Simulation summary

| compound | space group | case | theory | remark | result |
|---|---|---|---|---|---|
| Zr3GaC | Cmcm | - | r2SCAN meta-GGA | - | resistivity at 300 K 41 μΩ cm |
| La3PSe6 | Cmc21 | - | r2SCAN+rVV10 and r2SCAN | - | elastic constant (C11) 79.2 GPa; elastic constant (C12) 31.2 GPa; elastic constant (C13) 25.3 GPa; elastic constant (C22) 71.7 GPa; elastic constant (C23) 23.7 GPa; elastic constant (C33) 63.8 GPa |
| Rb2NaVOF5 | I4mm | at 300 K | r2SCAN+U | - | frequency below which heat is carried (50%) 48 cm-1; frequency below which heat is carried (90%) 124 cm-1 |
| K2MgSn2S6 | C2/m | at 600 K | r2SCAN+rVV10 | - | lattice thermal conductivity within one 100 nm grain (a) 1.3 W/(m K); lattice thermal conductivity within one 100 nm grain (b) 1.2 W/(m K); lattice thermal conductivity within one 100 nm grain (c) 0.66 W/(m K) |
| Ca5Si3 | I4/mcm | - | r2SCAN meta-GGA | - | mean linear thermal expansion at 300 K 14.1 ppm/K; mean linear thermal expansion from 300 to 1000 K 14.5 ppm/K; fully quasi harmonic thermal expansion at 300 K 15.0 ppm/K; electrons part of thermal expansion -0.2 ppm/K; mean Gruneisen parameter at 300 K 1.23; thermal pressure at 300 K 1.8 MPa/K |
| melilite-type Ba2ZnGe2O7 | - | - | r2SCAN meta-GGA | - | rms displacement along one axis at 298 K (Ba) 0.093 Å; rms displacement along one axis at 298 K (Zn) 0.087 Å; rms displacement along one axis at 298 K (Ge) 0.077 Å; rms displacement along one axis at 298 K (O) 0.103 Å |
| Eu2H3Br | P-3m1 | - | r2SCAN meta-GGA | - | formation energy -1.1 eV/atom |
| La3Ga4Cl | I4/mcm | conduction-band electrons | r2SCAN + spin-orbit coupling | The undoped crystal's own electrons and holes change the coefficient by 10 μV/K or more up to 10²¹ per cm³ at 300 K, up to 10²¹ at 600 K and up to 10²¹ at 900 K, and the second set's often at heavier doping and lower temperature too. Those values, of which some even have their sign reversed, hang on the overlap, and on giving electrons and holes the same relaxation time. r2SCAN can close a real gap. HSE06 gives these bands no gap | Seebeck coefficient at 600 K (doping 1e+18 per cm³) -2 μV/K; Seebeck coefficient at 600 K (doping 1e+19 per cm³) -2 μV/K; Seebeck coefficient at 600 K (doping 1e+20 per cm³) -1 μV/K; Seebeck coefficient at 600 K (doping 1e+21 per cm³) 6 μV/K |